r²SCAN+rVV10 on rev-vdW-DF2 geometries predicts that an ordered monolayer of the thiol C11H25NS (R-SH → RS* + H*, R = 11-aminoundecyl, H* on a surface anion) on bare rutile TiO2(110) (2.61 molecules per nm², 1 per cell) (remark: not checked against measurements; sensitive to the slab's thickness) has a ΔE_rxn per molecule (vs uncoated surface + gas, negative if favourable) of -1.95 eV.
r2SCAN gives an O atom (bonded to 4 Zn; 2.71 Å from the defect) at interstitial H (charge -1; as H on metal; nearest metals Zn at 1.6 Å, Zn at 1.7 Å, Zn at 2.3 Å, Zn at 2.5 Å and Ga at 2.9 Å) in a-Ga-Zn-O (cation ratio Ga:Zn = 1:2) (remark: such values missed their lab check; a learned potential made the glass; usually not the lowest form at this charge) a ¹⁷O quadrupole coupling constant (C_Q) of -2.69 MHz and an asymmetry parameter of the nuclear quadrupole interaction of 0.39.
LC-ωPBE-D3(BJ)/SMD//B3LYP-D4 gives the aqueous cleavage of the Si-Si bond of SiH-Si at a corner of a ten-atom cage cut from silicon and capped with H, as on a (111) face (a cluster model of silicon) by F⁻ with NH4⁺ (extra explicit H2O: 3, etchant: 1 mol/L, preassociated, pathway: direct, no adduct) (remark: this method missed its lab check) a ΔGRC relative to isolated reactants (T = 25 °C) of 24.1 kJ mol⁻¹, a G(intermediate) − G(separated reactants) at 25 °C (bond broken, new group on the center) of 117.6 kJ mol⁻¹, a relative Gibbs energy of TS2 (Si-O formation and H transfer, 25 °C, separated reactants = 0) of 130.2 kJ mol⁻¹ and a relative free energy of the product complex (PC) at 25 °C, with the sum of the isolated reactants set to zero of 20.9 kJ mol⁻¹.
LDA on r²SCAN+rVV10 geometries predicts that an isolated slab with 6 metal-atom layers built from bulk P21/c ZrO2 in the (001) orientation (2×1 supercell, non-passivated, 1 La_Zr and 1 F_O in each 54 Å² cell, dopants placed in the outermost cation layer) (remark: the same calculation in r2SCAN+rVV10 missed its lab check) has a ΔE_seg referenced to the film's central layers (negative if exothermic) of -1.542 eV per La.